{"formula": "gaseous WF3(NH2)", "case": "name: amidotrifluorotungsten", "xc": "ωB97X-D3(BJ)", "largest F–W–N bond angle [°]": 180}